First-principles data

HSE06 run on zinc-blende boron nitride, Be_B–C_N center, charge -1, spin 1/2, about C3v symmetry, nucleus: Be with 3 N at 1.63 Å and 1 C at 1.82 Å, part of the defect, 1.82 Å from the atom with the most spin finished: smallest in absolute value of the three ⁹Be principal hyperfine couplings = -11 MHz, ⁹Be hyperfine eigenvalue with the intermediate magnitude = -11 MHz, largest in absolute value of the three ⁹Be principal hyperfine couplings = -24.7 MHz